First-principles data

When the first transition state in the aqueous cleavage of the W-O bond of WO2(OH)-OWO2OH (a cluster model of WO3) by NH2OH (by its O) (3 further explicit waters, etchant at 1 mol/L, a path on which the metal first binds the new group; at this point: W-O forms and H transfer) is calculated with ωB97M-V/SMD//B3LYP-D4, the Wiberg index of the developing W···O bond is 0.14. We ran ωB97M-V/SMD//B3LYP-D4 on the first TS of the aqueous WO2(OH)-OWO2OH + H2SO4 reaction (W-O bond breaking, cluster model of WO3) (3 further explicit waters, etchant at 1 mol/L, its parts already together, a path on which the metal first binds the new group; at this point: W-O forms) and found that its WBI(W–O_leaving) is 0.80 and its Wiberg index of the developing W···O bond is 0.04. We ran ωB97M-V/SMD//B3LYP-D4 on the first reaction intermediate formed when HF breaks the W-O bond of WO2(OH)-OWO2OH (a model cluster for WO3) in water (3 further explicit waters, etchant at 1 mol/L, a path on which the metal first binds the new group; at this point: with the bond whole and a new group other than water on the metal) and found that its WBI(W–O_leaving) is 0.81, its intrinsic atomic orbital (IAO) charge on the W center is 2.09 e, its partial charge on the leaving oxygen from intrinsic atomic orbital analysis is -0.83 e and its W-F Wiberg bond order (new bond) is 0.58.